Calculated properties

At the DFT (r2SCAN) level, a Zn atom (bonded to 4 O at 1.96 to 2.00 Å) in low-density a-InGaZnO₄ (ρ = 5.53 g/cm³) (quenched structure 4, no defects) (remark: such values missed their lab check; a learned potential made the glass) shows a ⁶⁷Zn NQCC (C_Q) of 20.0 MHz and an EFG asymmetry parameter η of 0.45.